Task: estimate the optB88-vdW//rev-vdW-DF2 result for the reaction MoHCp(CO)3* → MoH(CO)3* + (Cp)* on Mo(110) precovered with 11.4 O per nm² (1.75 nm² of surface per periodic cell) (remark: the same calculation in rev-vdW-DF2 missed its lab check on clean surfaces' barriers; the layer has a lower arrangement that the search missed; the barrier may be far too high, as the path may not begin at the reactant's lowest pose; the layer rearranges into a higher form than its reference, and a lower one may exist; DFT didn't follow the whole path).
Answer: energy of the activated complex relative to the reactant in the gas phase 1.29 eV

Task: estimate the RPBE//rev-vdW-DF2 result for the reaction NiCp(NO)* → Ni(Cp)* + NO* on Ni/Si-terminated NiSi(111) precovered with 2.6 Si per nm² (1.16 nm² of surface per periodic cell).
Answer: energy of the activated complex relative to the reactant in the gas phase -0.23 eV and ETS(covered) − ETS(clean), both relative to the gas phase 0.78 eV

Task: estimate the RPBE//rev-vdW-DF2 result for the reaction Sc(Me-amd)Cp2* → Sc(Me-amd)(Cp)* + (Cp)* on Al/Sc-terminated Al3Sc(111) precovered with 6.9 CH3 per nm² (2.03 nm² cell, Me-amd: N,N'-dimethylacetamidinate) (remark: only an estimate, as no saddle converged).
Answer: energy of the activated complex relative to the reactant in the gas phase 3.54 eV

Q: What does RPBE//rev-vdW-DF2 give for the reaction H2O2* → 2 OH* on Rh(111) precovered with 2.5 Me-amd per nm² (1.57 nm² cell, Me-amd: N,N'-dimethylacetamidinate) (remark: any barrier to entering the layer is left out)?
A: The energy of the activated complex relative to the reactant in the gas phase is 0.09 eV.